First-principles data

Ba₄Ni₆MoO₁₆ [Fmm2]
functional: DFT-r2SCAN
maximum local spin moment: 1.810 μB